First-principles data

melt-quenched amorphous 76.6SiO$_2$·17TiO$_2$·6.4Al$_2$O$_3$
functional: r2SCAN with HSE06's shift
remark: a learned potential made the glass
calculated optical gap E$_{opt}$ from Tauc extrapolation: 4.748 eV
refractive index n at λ = 633 nm: 1.597

melt-quenched amorphous 83SiO$_2$·17GeO$_2$
functional: r2SCAN with HSE06's shift
remark: a learned potential made the glass
calculated optical gap E$_{opt}$ from Tauc extrapolation: 6.466 eV
refractive index n at λ = 633 nm: 1.506